DFT results

2H-MoS<sub>2</sub>:V (P63/mmc, [V] = 3.7×10²⁰ cm⁻³, 2% of Mo sites), bulk layered crystal, periodic array of neutral dopants, at the undoped r2SCAN+rVV10 lattice, no spin-orbit coupling
functional: TASK on r²SCAN+rVV10 geometries
remark: the same calculation in HSE06 missed its lab check
optical effective mass along c (undoped host with as many holes in rigid bands): 0.874 m_e
optical effective mass perpendicular to c (undoped host with as many holes in rigid bands): 0.703 m_e

P42/mnm phase of SnO<sub>2</sub> containing 1.7×10²¹ hydrogen atoms per cm³ in place of 3.12% of its oxygen atoms, periodic array of neutral dopants, at the undoped r2SCAN lattice, no spin-orbit coupling
functional: r2SCAN
remark: the same calculation in HSE06 missed its lab check
optical effective mass along c (undoped host with as many electrons in rigid bands): 0.399 m_e
optical effective mass perpendicular to c (undoped host with as many electrons in rigid bands): 0.489 m_e

4H-SiC (P63mc) with a substitutional Ga concentration of 1.0×10²¹/cm³ (2.08% of Si lattice sites), periodic array of neutral dopants, site beside 4 C (hexagonal), at the undoped r2SCAN lattice, site symmetry 3m, no spin-orbit coupling
functional: LAK on r²SCAN geometries
remark: the same calculation in HSE06 missed its lab check; another form is close in energy, and other methods may prefer it
optical effective mass along c (undoped host with as many holes in rigid bands): 0.988 m_e
optical effective mass perpendicular to c (undoped host with as many holes in rigid bands): 1.11 m_e

2H-MoSe<sub>2</sub>:Cl (P63/mmc, [Cl] = 6.7×10²⁰ cm⁻³, 2.08% of Se sites), bulk layered crystal, periodic array of neutral dopants, at the undoped r2SCAN+rVV10 lattice, no spin-orbit coupling
functional: LAK on r²SCAN+rVV10 geometries
remark: the same calculation in HSE06 missed its lab check
optical effective mass along c (undoped host with as many electrons in rigid bands): 0.606 m_e
optical effective mass perpendicular to c (undoped host with as many electrons in rigid bands): 0.727 m_e

Ga-doped Si<sub>3</sub>Ge (P-4m2, 2.08% of Si sites substituted, 7.5×10²⁰ cm⁻³), ordered alloy, periodic array of neutral dopants, site beside 2 Si and 2 Ge, at the undoped r2SCAN lattice, site symmetry mm2, no spin-orbit coupling
functional: HSE06 on r²SCAN geometries
remark: this method missed its lab check; another form is close in energy, and other methods may prefer it
optical effective mass along c (undoped host with as many holes in rigid bands): 0.347 m_e
optical effective mass perpendicular to c (undoped host with as many holes in rigid bands): 0.349 m_e

2H-WS<sub>2</sub>:V (P63/mmc, [V] = 7.7×10²⁰ cm⁻³, 4.17% of W sites), bulk layered crystal, periodic array of neutral dopants, at the undoped r2SCAN+rVV10 lattice, no spin-orbit coupling
functional: TASK on r²SCAN+rVV10 geometries
remark: the same calculation in HSE06 missed its lab check
optical effective mass along c (undoped host with as many holes in rigid bands): 0.923 m_e
optical effective mass perpendicular to c (undoped host with as many holes in rigid bands): 0.698 m_e

Ge-doped InGaZnO<sub>4</sub> (R3m, 11.1% of Zn sites substituted, 1.4×10²¹ cm⁻³), crystal with Ga and Zn in separate layers, periodic array of neutral dopants, at the undoped r2SCAN lattice, no spin-orbit coupling
functional: TASK on r²SCAN geometries
remark: the same calculation in HSE06 missed its lab check
optical effective mass along c (undoped host with as many electrons in rigid bands): 1.08 m_e
optical effective mass perpendicular to c (undoped host with as many electrons in rigid bands): 0.531 m_e

Al-doped Si<sub>3</sub>Ge (P-4m2, 2.08% of Si sites substituted, 7.5×10²⁰ cm⁻³), ordered alloy, periodic array of neutral dopants, site beside 2 Si and 2 Ge, at the undoped r2SCAN lattice, site symmetry mm2, no spin-orbit coupling
functional: TASK on r²SCAN geometries
remark: the same calculation in HSE06 missed its lab check; another form is close in energy, and other methods may prefer it
optical effective mass along c (undoped host with as many holes in rigid bands): 0.314 m_e
optical effective mass perpendicular to c (undoped host with as many holes in rigid bands): 0.315 m_e

Si-doped GaN (P63mc, 1.39% of Ga sites substituted, 6.1×10²⁰ cm⁻³), periodic array of neutral dopants, at the undoped r2SCAN lattice, no spin-orbit coupling
functional: LAK on r²SCAN geometries
remark: the same calculation in HSE06 missed its lab check
optical effective mass along c (undoped host with as many electrons in rigid bands): 0.346 m_e
optical effective mass perpendicular to c (undoped host with as many electrons in rigid bands): 0.388 m_e

aluminum-doped Si<sub>3</sub>Ge (P-4m2) with [Al_Ge] = 1.5×10²¹ cm⁻³ (12.5% of that sublattice), ordered alloy, periodic array of neutral dopants, at the undoped r2SCAN lattice, no spin-orbit coupling
functional: TASK on r²SCAN geometries
remark: the same calculation in HSE06 missed its lab check
optical effective mass along c (undoped host with as many holes in rigid bands): 0.344 m_e
optical effective mass perpendicular to c (undoped host with as many holes in rigid bands): 0.343 m_e

Ge-doped ZnO (P63mc, 1.39% of Zn sites substituted, 5.9×10²⁰ cm⁻³), periodic array of neutral dopants, at the undoped r2SCAN lattice, no spin-orbit coupling
functional: LAK on r²SCAN geometries
remark: the same calculation in HSE06 missed its lab check
optical effective mass along c (undoped host with as many electrons in rigid bands): 0.458 m_e
optical effective mass perpendicular to c (undoped host with as many electrons in rigid bands): 0.475 m_e

R3m InGaZnO<sub>4</sub> with Ti substituted for 6.25% of the Zn atoms (7.7×10²⁰ cm⁻³), crystal with Ga and Zn in separate layers, periodic array of neutral dopants, at the undoped r2SCAN lattice, no spin-orbit coupling
functional: TASK on r²SCAN geometries
remark: the same calculation in HSE06 missed its lab check
optical effective mass along c (undoped host with as many electrons in rigid bands): 0.655 m_e
optical effective mass perpendicular to c (undoped host with as many electrons in rigid bands): 0.456 m_e

2H-WS<sub>2</sub>:As (P63/mmc, [As] = 7.7×10²⁰ cm⁻³, 2.08% of S sites), bulk layered crystal, periodic array of neutral dopants, at the undoped r2SCAN+rVV10 lattice, no spin-orbit coupling
functional: TASK on r²SCAN+rVV10 geometries
remark: the same calculation in HSE06 missed its lab check
optical effective mass along c (undoped host with as many holes in rigid bands): 0.923 m_e
optical effective mass perpendicular to c (undoped host with as many holes in rigid bands): 0.698 m_e

In-doped Si<sub>3</sub>Ge (P-4m2, 2.08% of Si sites substituted, 7.5×10²⁰ cm⁻³), ordered alloy, periodic array of neutral dopants, site beside 2 Si and 2 Ge, at the undoped r2SCAN lattice, site symmetry mm2, no spin-orbit coupling
functional: TASK on r²SCAN geometries
remark: the same calculation in HSE06 missed its lab check; another form is close in energy, and other methods may prefer it
optical effective mass along c (undoped host with as many holes in rigid bands): 0.314 m_e
optical effective mass perpendicular to c (undoped host with as many holes in rigid bands): 0.315 m_e

Ge-doped InGaZnO<sub>4</sub> (R3m, 25% of In sites substituted, 3.1×10²¹ cm⁻³), crystal with Ga and Zn in separate layers, periodic array of neutral dopants, at the undoped r2SCAN lattice, no spin-orbit coupling
functional: TASK on r²SCAN geometries
remark: the same calculation in HSE06 missed its lab check
optical effective mass along c (undoped host with as many electrons in rigid bands): 1.07 m_e
optical effective mass perpendicular to c (undoped host with as many electrons in rigid bands): 0.549 m_e

4H-SiC (P63mc) with a substitutional Sb concentration of 1.3×10²¹/cm³ (2.78% of Si lattice sites), periodic array of neutral dopants, site beside 4 C (quasi-cubic), at the undoped r2SCAN lattice, site symmetry 3m, no spin-orbit coupling
functional: r2SCAN
remark: the same calculation in HSE06 missed its lab check; another form is close in energy, and other methods may prefer it
optical effective mass along c (undoped host with as many electrons in rigid bands): 0.694 m_e
optical effective mass perpendicular to c (undoped host with as many electrons in rigid bands): 0.376 m_e

Hf-doped InGaZnO<sub>4</sub> (R3m, 25% of In sites substituted, 3.1×10²¹ cm⁻³), crystal with Ga and Zn in separate layers, periodic array of neutral dopants, at the undoped r2SCAN lattice, no spin-orbit coupling
functional: LAK on r²SCAN geometries
remark: the same calculation in HSE06 missed its lab check
optical effective mass along c (undoped host with as many electrons in rigid bands): 0.960 m_e
optical effective mass perpendicular to c (undoped host with as many electrons in rigid bands): 0.555 m_e

SnO2 (P42/mnm) with P on 4.17% of the Sn sites (1.1×10²¹ cm⁻³), periodic array of neutral dopants, at the undoped r2SCAN lattice, no spin-orbit coupling
functional: HSE06 on r²SCAN geometries
remark: this method missed its lab check
optical effective mass along c (undoped host with as many electrons in rigid bands): 0.338 m_e
optical effective mass perpendicular to c (undoped host with as many electrons in rigid bands): 0.416 m_e

Ge-doped GaN (P63mc, 2.08% of Ga sites substituted, 9.2×10²⁰ cm⁻³), periodic array of neutral dopants, at the undoped r2SCAN lattice, no spin-orbit coupling
functional: TASK on r²SCAN geometries
remark: the same calculation in HSE06 missed its lab check
optical effective mass along c (undoped host with as many electrons in rigid bands): 0.374 m_e
optical effective mass perpendicular to c (undoped host with as many electrons in rigid bands): 0.425 m_e

Zr-doped InGaZnO<sub>4</sub> (R3m, 25% of Ga sites substituted, 3.1×10²¹ cm⁻³), crystal with Ga and Zn in separate layers, periodic array of neutral dopants, at the undoped r2SCAN lattice, no spin-orbit coupling
functional: LAK on r²SCAN geometries
remark: the same calculation in HSE06 missed its lab check
optical effective mass along c (undoped host with as many electrons in rigid bands): 0.960 m_e
optical effective mass perpendicular to c (undoped host with as many electrons in rigid bands): 0.555 m_e

4H-SiC (P63mc) with a substitutional B concentration of 3.0×10²¹/cm³ (6.25% of Si lattice sites), periodic array of neutral dopants, site beside 4 C (hexagonal), at the undoped r2SCAN lattice, site symmetry 3m, no spin-orbit coupling
functional: LAK on r²SCAN geometries
remark: the same calculation in HSE06 missed its lab check; another form is close in energy, and other methods may prefer it
optical effective mass along c (undoped host with as many holes in rigid bands): 1.07 m_e
optical effective mass perpendicular to c (undoped host with as many holes in rigid bands): 1.15 m_e

heavily P-doped Si<sub>3</sub>Ge (P-4m2, doping level 1.5×10²¹ cm⁻³, 4.17% of Si replaced), ordered alloy, periodic array of neutral dopants, site beside 4 Si, at the undoped r2SCAN lattice, site symmetry -42m, no spin-orbit coupling
functional: r2SCAN
remark: the same calculation in HSE06 missed its lab check; another form is close in energy, and other methods may prefer it
optical effective mass along c (undoped host with as many electrons in rigid bands): 0.491 m_e
optical effective mass perpendicular to c (undoped host with as many electrons in rigid bands): 0.447 m_e

Be-doped GaN (P63mc, 1.39% of Ga sites substituted, 6.1×10²⁰ cm⁻³), periodic array of neutral dopants, at the undoped r2SCAN lattice, no spin-orbit coupling
functional: TASK on r²SCAN geometries
remark: the same calculation in HSE06 missed its lab check
optical effective mass along c (undoped host with as many holes in rigid bands): 1.47 m_e
optical effective mass perpendicular to c (undoped host with as many holes in rigid bands): 1.41 m_e

2H-WS<sub>2</sub>:N (P63/mmc, [N] = 5.7×10²⁰ cm⁻³, 1.56% of S sites), bulk layered crystal, periodic array of neutral dopants, at the undoped r2SCAN+rVV10 lattice, no spin-orbit coupling
functional: r²SCAN on r²SCAN+rVV10 geometries
remark: the same calculation in HSE06 missed its lab check
optical effective mass along c (undoped host with as many holes in rigid bands): 0.928 m_e
optical effective mass perpendicular to c (undoped host with as many holes in rigid bands): 0.704 m_e